First-principles data

Hf₂Si (I4/mcm) (uniaxial strain ∥ [110]: -2%) was studied in HSE, where its softest optical mode frequency at q = 0 (negative if unstable) equals 100.0 cm-1.